First-principles data

[BEEF-vdW] Ni3Fe2Mn (space group Amm2), (010) slab, 3.4 Å thick (remark: doubtful: it includes the strain energy of another functional's geometry): surface energy = 2.0 J/m2